Computed values

| Crystal | Space group | System | Theory | Result |
|---|---|---|---|---|
| TiWMoAl | F4̄3m | - | r2SCAN+SOC | atomic volume 16 Å³ per atom |
| Al₃Ga₃As₂Sb₄ | C222 | - | DFT (PBEsol) | atomic volume 21 Å³ per atom |
| Hf2Nb2CN2 | Imm2 | Ta substituting for Nb (5-fold site), 25% Ta | HSE06 hybrid DFT | electronic density of states near the Fermi level (within about 0.4 eV) 0.303 states/eV per atom |
| LaNi2In | R-3m | (11-20) surface, 4.4 Å film | DFT (PBEsol) | work function 3.9 eV |